DFT results

DFT (PBEsol) run on MnCo5Pt2 [I4/mmm] finished: volume per atom = 11.9 Å³ per atom